Simulation summary

Within HSE06, the V_Al-V_O associate in theta-Al₂O₃ (charge 0, spin 1/2, on the Al site with 4 O at a mean 1.77 Å and the O site with 3 Al at a mean 1.83 Å, about Cs symmetry, nucleus: Al with 6 O at 1.88 to 1.96 Å, part of the defect, 3.6 Å from the atom with the most spin) (remark: the isotropic part lacks core polarization) is found to have a ²⁷Al isotropic hyperfine coupling constant of -0.56 MHz and a ²⁷Al dipolar hyperfine coupling b (A∥ = a_iso + 2b) of 0.42 MHz. Within r2SCAN, a Zn atom (bonded to 4 O; 3.92 Å from the defect) at an O vacancy (charge +2; the missing O was bonded to 1 In and 3 Zn; nearest metals Zn at 2.0 Å, Zn at 2.1 Å, In at 2.3 Å, Zn at 2.6 Å and In at 3.2 Å) in glassy InGaZnO₄ (remark: such values missed their lab check; a learned potential made the glass) is found to have a QCC C_Q for Zn-67 of 29.1 MHz and a quadrupolar asymmetry parameter ηQ of 0.43.